At the GGA-PBEsol level, Ni₂MgTe₃ (space group P6₃22, hexagonal) (-1.6% (0001) biaxial strain) shows a density of states within about 0.4 eV of the Fermi level of 0.583 states/eV per atom, an energy relative to the unstrained cell of 3.888 meV/atom and a mean in-plane stress, positive in tension of -1.872 GPa.

According to r2SCAN+rVV10, Pd₂TiZrSi₂ (space group I4̄, tetragonal) has a density of states within about 0.4 eV of the Fermi level of 0.715 states/eV per atom.

At the optB88-vdW level, Al₄Ru₆SiGe (space group C2/m, monoclinic) (+1% strain applied along the [100] axis) shows a density of states within about 0.4 eV of the Fermi level of 0.566 states/eV per atom.

At the r²SCAN level, RhNiMnTa (space group I4̄m2, tetragonal) (+1.5% strain along [001], no Poisson relaxation) shows a density of states within about 0.4 eV of the Fermi level of 0.719 states/eV per atom and a largest spin moment on one atom of 3.265 μB.

At the WC level, Sb₂O₅ (space group Cmmm, orthorhombic) shows a density of states within about 0.4 eV of the Fermi level of 0.187 states/eV per atom.

At the HSE level, InAlCu₄S₆ (space group Cm, monoclinic) (-2% strain applied along the [001] axis) shows a density of states within about 0.4 eV of the Fermi level of 0.402 states/eV per atom, an energy relative to the unstrained cell of 1.611 meV/atom and a uniaxial stress, positive in tension of -1.304 GPa.

At the r²SCAN level, Co₆IrCu₂Ru₆ (space group Cm, monoclinic) (+0.8% strain applied along the [001] axis) (remark: not the ground state) shows a density of states within about 0.4 eV of the Fermi level of 0.994 states/eV per atom, a spin polarisation near the Fermi level of -9.42 %, a largest spin moment on one atom of 2.059 μB, an energy relative to the unstrained cell of 0.858 meV/atom and a uniaxial stress, positive in tension of 2.748 GPa.

According to TM, W₃NbS₄Se₄ (space group P6̄m2, hexagonal) (-3% (0001) biaxial strain) has a density of states within about 0.4 eV of the Fermi level of 0.268 states/eV per atom.